Compound & Case & Functional & Perpendicular kinetic energy E⊥ of Ta at 204.48 fs [eV] & Perpendicular kinetic energy E⊥ of Ta at 269.04 fs [eV] \\
\hline
bare cubic TaN(100) & recoil ejection of Ta from the surface, 9.477 eV Ta recoil perpendicular to and away from the surface, site 0.35 Å below the outermost atom, 5 Ta–N surface bonds, cell area 0.77 nm², 0 K, one run & r²SCAN molecular dynamics & 0.67 & 0.46 \\